We ran ωB97X-D3(BJ) on gaseous Ta(SH)4⁺ (singlet, cation of: tetrakis(sulfanyl)tantalum) and found that its ZPE is 0.998 eV.

When gaseous TiF4(thf)⁺ (doublet, in loosely held pieces, cation of: tetrafluoro(tetrahydrofuran)titanium) is calculated with ωB97X-D3(BJ), the ZPE is 3.405 eV.

We ran ωB97X-D3(BJ) on gaseous B(NCO)3⁻ (doublet, anion of: tris(isocyanato)borane) and found that its ZPE is 1.176 eV.

We ran ωB97X-D3(BJ) on gaseous Ru(allyl)⁺ (triplet, cation of: (allyl)ruthenium) and found that its ZPE is 1.935 eV.

When gaseous NiFCl⁺ (quartet, cation of: chlorofluoronickel) is calculated with ωB97X-D3(BJ) (remark: a ground state's spin is unsure), the ZPE is 0.075 eV.

When gaseous TaCl3(OtBu)⁻ (singlet, anion of: (tert-butoxo)trichlorotantalum) is calculated with ωB97X-D3(BJ), the ZPE is 3.516 eV.

We ran ωB97X-D3(BJ) on gaseous W(CO)2(NH3)⁻ (doublet, anion of: amminedicarbonyltungsten) and found that its ZPE is 1.488 eV.

When gaseous CoCl2(NHMe2) (name: dichloro(dimethylamine)cobalt) is calculated with ωB97X-D3(BJ), the ZPE is 2.677 eV.

We ran ωB97X-D3(BJ) on gaseous nOctSH⁻ (doublet, in loosely held pieces, anion of: 1-octanethiol) (remark: the ion is at best metastable) and found that its ZPE is 6.518 eV.

When gaseous InHF⁺ (singlet, cation of: fluorohydridoindium) is calculated with ωB97X-D3(BJ), the ZPE is 0.232 eV.

When gaseous BCl2(SMe)⁺ (doublet, cation of: dichloro(methanethiolato)borane) is calculated with ωB97X-D3(BJ), the ZPE is 1.224 eV, the lowest normal-mode frequency (harmonic) is 20 1/cm and the highest harmonic frequency is 3202 1/cm.

We ran ωB97X-D3(BJ) on gaseous TaFCl3⁺ (singlet, cation of: trichlorofluorotantalum) and found that its ZPE is 0.182 eV, its lowest normal-mode frequency (harmonic) is 122 1/cm and its highest harmonic frequency is 772 1/cm.